Computed values

WMo$_3$S$_6$Se$_2$ (Cm, #8), +1.5% (100) biaxial strain by PBE -> computed VBM–CBM gap 0.7 eV
MgB$_2$TiO$_6$ (R-3, #148) by HSE03 -> computed VBM–CBM gap 4.4 eV
alpha-SeBr by GW (G₀W₀@PBE) -> computed VBM–CBM gap 1.6 eV
HfTi$_2$N$_3$ (Immm, #71), uniaxial [100] strain of +1.2% by PBE -> computed VBM–CBM gap 0.0 eV
YZnSn (Imma, #74) by revPBE -> computed VBM–CBM gap 0.0 eV
PbLa2Cu2O6 (I4/mmm) by PBE -> computed VBM–CBM gap 0.0 eV
Zr$_3$Si$_5$C$_8$ (P-4, #81), +0.5% (100) biaxial strain by PBE -> computed VBM–CBM gap 0.4 eV
ordered In$_{0.75}$Ga$_{0.25}$Te, two-dimensional structure, in the In$_3$GaSe$_4$ lattice by HSE06@PBE -> computed VBM–CBM gap 1.5 eV